TiHfLaKO₆ (#25); r2SCANh; theoretical direct band gap: 3.808 eV